Bi2O3 (P63mc) (compare: structure) was studied in LDA, where its LDA-calculated energy gap equals 1.52 eV. In experiments on Bi2O3 (phase not stated), the band gap is 2.8 eV (300 K, direct).
Within LDA, Ba2CaRuSb3 (P1) (compare: mixture) is found to have a LDA-calculated energy gap of 0.00 eV.